1T-HfS₂ (P-3m1, no. 164), 2D sheet, 3 layers by LDA+SOC => calculated band gap 0.8 eV [experimental value: bulk HfS2 (P-3m1): band gap 1.96 eV (indirect)]
In₂Al₂S₅O (C2, no. 5) by DFT (PBEsol) => formation energy -1.0 eV/atom
SnSiGe₂ (P-4m2, no. 115) by HSEsol => calculated widest gap near the Fermi level 0.536 eV, calculated gap between filled and empty levels 0.536 eV
TiNiSi₂ (Pmn2₁, no. 31), (1 0 0) surface, 3.8 Å film by revPBE (remark: doubtful: it includes the strain energy of another functional's geometry) => surface energy 1.3 J/m2
MgCd₃S₂Te₂ (R3m, no. 160), (11-20) surface, 6.5 Å film by PET-OMAD-S (machine-learned potential) => surface energy 0.3 J/m2
AlIn₂As₃ (Cmc2₁, no. 36) by DFT (PBEsol) => density 5.076 g/cm³, mean distance to the nearest neighbour 2.514 Å, lattice constant a 12.58 Å, lattice constant b 7.266 Å, lattice constant c 6.892 Å, mean distance from In to its 4 nearest neighbours 2.635 Å
HfZr₃O₈ (I-42m, no. 121) by MACE-MPA-0 (machine-learned potential) => formation energy -3.5 eV/atom
ferroelectric LiNbO₃ (R3c, no. 161), (11-20) surface, 5.2 Å film by PET-OMat-S (machine-learned potential) => surface energy 0.8 J/m2
rhombohedral MoS₂, 2D sheet, 2 layers by HSE06@PBE => calculated band gap 1.8 eV
HfZr₂CN₂ (Imm2, no. 44), (0 1 0) surface, 9.2 Å film by DFT (PBE) => surface energy 1.4 J/m2
Li₂TaNbO₆ (R3, no. 146), Ti dopant on a Nb site, 1 in 4 by r2SCAN meta-GGA => net spin moment of the cell 1 μB, largest spin moment on one atom 0.120 μB
Ga₃Al₃PSb₅ (P3m1, no. 156), neutral Al vacancy (site 2 of 3), 36-atom cell, from the pure elements by PBE+D4 (remark: doubtful) => formation energy 1.8 eV
monoclinic GaAlO3 (C2/m), (100) surface, 11.8 Å film by SevenNet-0 (machine-learned potential) => surface energy 0.4 J/m2
MoP2 (Cmc21), (010) surface, 22.3 Å film by DFT (PBEsol) => work function 4.9 eV
TiVO₄ (Cmcm, no. 63) by SevenNet-0 (machine-learned potential) => volume 13 Å³/atom
LiBeAs (P4/nmm, no. 129), (1 0 0) surface, 7.5 Å film by HSE06 hybrid DFT => electron affinity 2.5 eV
Ru₃Pt (Imm2, no. 44), (1 0 0) surface, 8.1 Å film by DFT (PBEsol) => surface energy 3.3 J/m2
zinc-blende ZnS (F-43m), (110) surface, 17.0 Å film by PBEsol+D3(BJ) (remark: doubtful: it includes the strain energy of another functional's geometry) => surface energy 0.8 J/m2
Mo₂S₃Se (P3m1, no. 156), neutral S-on-Mo antisite defect (next to 6 S), 24-atom cell, from the pure elements by PBE+D3(BJ) => formation energy 6.2 eV
InGaPAs (P3m1, no. 156), (11-20) surface, 8.3 Å film by HSE06@PBE => ionization potential 5.6 eV
GeSi₃ (Pmc2₁, no. 26), (0 1 0) surface, 20.1 Å film, hydrogen-capped by HSE06@PBE => calculated band gap 1.2 eV
SiGe₅N₈ (Pm, no. 6), neutral Ge vacancy (site 4 of 5), 28-atom cell by DFT (PBEsol) => mean outward shift of the defect site's first shell of neighbours 0.012 Å, largest shift of a host atom 0.190 Å
In₄AlGaP₂As₄ (P1, no. 1) by DFT (PBEsol) => formation energy -0.3 eV/atom
TiOsP (P31m, no. 157), neutral Os vacancy, 27-atom cell by r2SCAN meta-GGA => mean outward shift of the defect site's first shell of neighbours -0.025 Å, largest shift of a host atom 0.221 Å
TlBi (F-43m) by rVV10 => density of states within about 0.2 eV of the Fermi level 0.263 states/eV per atom, mean Fermi velocity 7.490 10⁵ m/s
rocksalt CsCl (Fm-3m, no. 225), neutral interstitial Cl, 32-atom cell by DFT (PBEsol) => net spin moment of the cell 1 μB, largest spin moment on one atom 0.191 μB
orthorhombic Ni₂Ge by DFT (PBEsol) => lattice constant a 5.047 Å, lattice constant b 3.794 Å, lattice constant c 7.192 Å, density 9.166 g/cm³, mean distance to the nearest neighbour 2.361 Å, shortest distance between two atoms 2.345 Å
Ni₂B (I4/mcm, no. 140), (1 0 1) surface, 4.9 Å film by DFT (PBE) => surface energy 2.2 J/m2
BaSrCl₄ (P4/mmm, no. 123), (1 0 1) surface, 4.1 Å film by DFT (PBEsol) => ionization potential 7.0 eV
Ni₃Al₄ (C2/m, no. 12) by DFT (PBEsol) => density of states within about 0.2 eV of the Fermi level 0.257 states/eV per atom
K₄ZnP₂ (R-3m, no. 166) by HSE06@PBE => calculated smallest direct gap 1.641 eV
Pt₃Ag₂Au (P4/mmm, no. 123) by EAM (force field) => volume 16 Å³/atom